1. AgPd₂Sr₅ in Fmmm, neutral strontium self-interstitial (Srᵢ), 32-atom cell, from the pure elements: DFT-HSE06 (remark: doubtful: it includes the strain energy of another functional's geometry) ΔEf 2.81 eV
2. Y16Sc3Al5O36 in P1: AM05 average electron effective mass 0.59 m_e
3. Cu4In3GaO8 in P2/m, S substituting for O (site 3 of 4), 1 in 16: r2SCAN+D4 (remark: doubtful: it includes the strain energy of another functional's geometry) substitution energy 2.56 eV
4. AgCoY₄(100) surface in C2/c, 8.1 Å film: DFT-PBEsol average nearest-neighbor distance 2.721 Å, minimum nearest-neighbour distance 2.531 Å